Computed values

Task: estimate the r²SCAN result for calcium ferrite-type MgAl2O4 (Pnma, orthorhombic).
Answer: B0 216 GPa
As measured, it has a bulk modulus of 213 GPa (calcium ferrite type, pressure derivative fixed to 4).

Task: estimate the r²SCAN result for La23TcO25(O2)11F (Pm).
Answer: B0 120 GPa

Task: estimate the r²SCAN result for NaAuIn4 (Cmcm).
Answer: B0 47 GPa

Q: What does r²SCAN give for Lu15W8TcO48 (P1, triclinic)?
A: The B0 is 179 GPa.

Task: estimate the r²SCAN+rVV10 result for MgAl2Te2S2 (P-3m1, trigonal).
Answer: B0 32 GPa

Task: estimate the r²SCAN+U result for Cu2NiTiO4 (P2/c, monoclinic).
Answer: B0 155 GPa

Task: estimate the r²SCAN+rVV10 result for Na2LiSn3N3 (P31m, trigonal).
Answer: B0 57 GPa

Q: What does r²SCAN give for CoPdPt2 (R3m, rhombohedral)?
A: The B0 is 231 GPa.